Simulation summary

## (010)-oriented Ti3Zr2Si4 surface (space group P2_1/c), 13.5 Å thick film
DFT (PBEsol) results
N(E) within ~0.2 eV of E_F: 0.751 states/eV per atom

## TaVO5 (space group P4/n), (100) surface, 13.6 Å film
MS1 results
remark: doubtful: it includes the strain energy of another functional's geometry
surface formation energy: 0.69 J/m²

## Sb2Si2O7 (space group C2/m)
HSE06 hybrid DFT results
average bond length from Sb to its 6 closest atoms: 2.338 Å

## antiperovskite AlCo3C, silicon-on-aluminum substitution, x_Si = 12.5%
DFT (PBEsol) results
N(E) within ~0.4 eV of E_F: 0.727 states/eV per atom

## Sn5CdTe6 (space group C2/m), neutral cadmium self-interstitial, simulation box of 36 atoms
HSE06 hybrid DFT results
calculated energy of the lowest unoccupied state relative to the highest occupied state: 0.000 eV

## BiTi2 (space group I4/mmm), tin-on-bismuth substitution, 1-in-10 replacement
r2SCAN meta-GGA results
N(E) within ~0.4 eV of E_F: 1.135 states/eV per atom

## Cu2B2S3Se (space group C2), P substituting for S (site 2 of 2), 1 in 12
HSE06 hybrid DFT results
energy of substitution: 1.25 eV

## Sc2PtPd (space group Fm-3m)
HSEsol results
N(E) within ~0.4 eV of E_F: 0.478 states/eV per atom

## WMo2Cr (space group P4mm), (110) surface, 8.7 Å film
r2SCAN meta-GGA results
work function φ: 4.68 eV

## CoTaZrSi2 (space group I-4m2), platinum-on-cobalt substitution, 1-in-5 replacement
PBEsol+DMFT results
largest screened d-shell local moment in the paramagnetic phase: 0.567 Bohr magnetons
instantaneous d-shell moment (maximum over sites): 1.514 Bohr magnetons

## (100)-oriented Mg3SSe2 surface (space group Immm), 9.5 Å thick film
HISS results
electron affinity (EA): 3.37 eV

## SnGeTe2 (space group Pm), neutral Te vacancy (site 4 of 4), 32-atom cell, from the pure elements
DFT-LDA results
remark: doubtful: it includes the strain energy of another functional's geometry
E_f: 1.95 eV

## Ga3CuBa2Ge4 (space group P-4m2), neutral germanium-on-gallium antisite (5-fold site), relative to the pure elements, supercell of 30 atoms
HSE06 hybrid DFT results
remark: doubtful: it includes the strain energy of another functional's geometry
E_f: 0.59 eV

## TaHfSe2Te2 (space group P2/m), freestanding sheet, layer count 1
rMGGAC results
remark: doubtful
work function φ: 4.71 eV

## AlFe2 (space group I4/mmm)
DFT (PBEsol) results
remark: doubtful: it relaxed to a cell whose proportions differ from the given one's by over 8%
N(E) within ~0.2 eV of E_F: 0.981 states/eV per atom
Fermi velocity averaged over the Fermi surface: 2.441 10⁵ m/s
DOS spin polarization near E_F: 8.57 %
highest spin magnetic moment among all atomic sites: 1.844 Bohr magnetons

## (10-11)-oriented Ag2SrLi2P2 surface (space group R-3m), 7.4 Å thick film
DFT (PBEsol) results
ionization potential: 3.38 eV

## Al3ZnNi4 (space group P4/mmm), lead-on-aluminum substitution (site 1 of 2), 1-in-12 replacement
HSE06 hybrid DFT results
N(E) within ~0.4 eV of E_F: 0.296 states/eV per atom

## Na2RbCs3As2 (space group P3m1)
HSE06 hybrid DFT results
V/N: 40.7 Å^3/atom

## LaYAgZn (space group P4mm)
HSEsol results
N(E) within ~0.4 eV of E_F: 0.715 states/eV per atom

## (11-20)-oriented MnSrF6 surface (space group R-3m), 3.6 Å thick film
DFT (PBEsol) results
calculated energy band gap: 2.37 eV

## YNa2KI6 (space group R3), neutral hydrogen interstitial, simulation box of 30 atoms
mBJ results
M_tot per cell: 1 Bohr magnetons
highest spin magnetic moment among all atomic sites: 0.275 Bohr magnetons

## (110)-oriented PtRhW surface (space group I4mm), 7.8 Å thick film
r2SCAN meta-GGA results
surface formation energy: 2.82 J/m²

## Zr3Ir2RhAl3 (space group P31m), neutral Ir vacancy, 27-atom cell
r2SCAN meta-GGA results
avg. 1NN radial relaxation around the defect (+ outward, − inward): 0.017 Å
largest displacement magnitude among host-lattice atoms: 0.094 Å

## (010)-oriented InPt2Ba2 surface (space group C2/c), 12.4 Å thick film
HSE06 hybrid DFT results
N(E) within ~0.2 eV of E_F: 0.404 states/eV per atom

## Mg5In (space group R32), (10-10) surface, 6.3 Å film
HSE06 hybrid DFT results
remark: doubtful
N(E) within ~0.2 eV of E_F: 0.423 states/eV per atom

## (10-10)-oriented InPdSr surface (space group P-62m), 19.6 Å thick film
HISS results
remark: doubtful: it includes the strain energy of another functional's geometry
surface formation energy: 0.74 J/m²

## eta-Cu2Ti4O, cadmium-on-copper substitution, 1-in-8 replacement
DFT (PBEsol) results
energy of substitution: 1.08 eV

## A15 AuV3, indium-on-gold substitution, 1-in-8 replacement
r2SCAN+D3(BJ)-ATM results
energy of substitution: 0.49 eV

## SnScO2 (space group R-3m), neutral scandium vacancy, relative to the pure elements, supercell of 28 atoms
PET-OMAD-S (machine-learned potential) results
E_f: 8.30 eV

## GeSi12C3 (space group P1), neutral Si vacancy (site 4 of 12), 32-atom cell
r2SCAN meta-GGA results
N(E) within ~0.4 eV of E_F: 0.160 states/eV per atom

## SnW2MoS8 (space group Pmm2), Sb substituting for W (site 1 of 2), 1 in 4
r2SCAN+D3(BJ) results
N(E) within ~0.4 eV of E_F: 0.270 states/eV per atom

## (11-20)-oriented Au2Sr2Ba5 surface (space group P-3m1), 4.5 Å thick film
AM05 results
remark: doubtful: it includes the strain energy of another functional's geometry
surface formation energy: 0.61 J/m²